Calculated properties

formula	system	functional	remark	⁶⁹Ga isotropic hyperfine coupling [MHz]	⁶⁹Ga anisotropic hyperfine parameter b (A∥ = a + 2b) [MHz]
GaN (gallium(III) nitride)	substitutional magnesium impurity at the gallium site (Mg_Ga), charge 0, spin 1/2, about C1 symmetry, nucleus: Ga with 4 N at 1.94 to 1.95 Å, 4.85 Å from the atom with the most spin	PBEsol on HSE06 geometries	may not be the lowest state of this charge; the cell is far too small for this state; not a gapped ground state in this method; the isotropic part lacks core polarization	-12.1	0.65
monoclinic gallia	vacancy–titanium complex (V_Ga–Ti_Ga), charge 0, spin 1, on the Ga site with 4 O at a mean 1.84 Å and the Ga site with 4 O at a mean 1.84 Å, about C2h symmetry, nucleus: Ga with 6 O at 1.92 to 2.08 Å, 1.98 Å from the atom with the most spin, mean of 4 alike	DD-PBE0 on HSE06 geometries	the isotropic part lacks core polarization	-42.3	-0.26